DFT results

With PBEsol at r²SCAN's lattice, we obtain for nitrogen at an interstitial site adjacent to substitutional antimony in diamond cubic Si [Fd3̄m] (charge +1, Cs symmetry, local vibrational mode: the 2nd highest of 2) a harmonic frequency calculated in the 64-atom host supercell with one k-point of 769 cm-1.